Simulation summary

Calculations on one additional Cl atom incorporated in an amorphous Ta$_{50}$N$_{32}$O$_{18}$ matrix (in one cell, at the most stable site, with nearby atoms Ta 2.56, Ta 2.58, O 2.78, O 2.90, O 2.91, Ta 3.13 Å away, without zero-point energy) with RPBE on rescaled r²SCAN geometries (remark: not checked against measurements; a most stable site has a host atom moved to another place, and a lower one may have been missed; a learned potential made the glass) yield a solution energy at the most stable site (per atom, from Cl2 gas) of -1.13 eV.
Calculations on the etch step (*O)SiF3 + HF(g) → *OH + SiF4(g) (HF breaking the last Si-O back bond; once the site has reacted with 2 HF) on non-crystalline SiO$_2$ bearing 4.1 fluorine atoms per nm² (reacting Si initially has nearest neighbors F at 1.56, 1.57 and 1.57 Å and O at 1.60 Å and loses its bond to the one at 1.60 Å, 1.45 nm² cell) with transition-state theory on HSE06-D3(BJ)//r²SCAN+rVV10 (remark: r2SCAN+rVV10 missed its lab check on barriers; one patch of a glass that a learned potential made; one site of one small amorphous model; the surface is metastable, as it has a lower form) yield a log10 of the rate of crossing the barrier in s⁻¹ (from the gas at 1 Torr, per free site, 25 °C) of -11.3, a log10 of the rate of crossing the barrier in s⁻¹ (from the gas at 1 Torr, per free site, 250 °C) of -5.6, a log10 of the rate of crossing the barrier in s⁻¹ (from the gas at 1 Torr, per free site, 600 °C) of -2.5, a log10 of the rate constant of crossing the barrier in s⁻¹ (from the adsorbed state, 25 °C) of -7.0, a log10 of the rate constant of crossing the barrier in s⁻¹ (from the adsorbed state, 250 °C) of 0.9 and a log10 of the rate constant of crossing the barrier in s⁻¹ (from the adsorbed state, 600 °C) of 5.1.
With TASK, we obtain for a near-interface oxygen interstitial in SiO$_2$/4H-SiC(1$\bar{1}$00) (4H-SiC side of interface 2, 5.5 Å deep, C_1Si_1 in the 0 state, Si_4 in the -2 state) (remark: one site in one model; its depth differs with its charge; the same calculation in HSE06 missed its lab check) an effective correlation energy U (charge -1) of -2.33 eV.
Calculations on the etch step (*Si)2(*SiCl)CCl + HCl(g) → (*Si)2CHCl + *SiCl2 (HCl breaking the C-Si dimer bond; C in place of the reacting Si atom) on Si(100)-(2×1), with one Cl on each dimer atom (1.18 nm² cell) with RPBE//r²SCAN+rVV10 (remark: r2SCAN+rVV10 missed its lab check on barriers; a lower path may exist) yield an activation barrier (from the adsorbed state) of 2.29 eV, a transition-state energy (relative to the separated reactants) of 2.34 eV, a reverse barrier of 2.75 eV and an overall barrier (largest rise from any state to a later one) of 2.34 eV.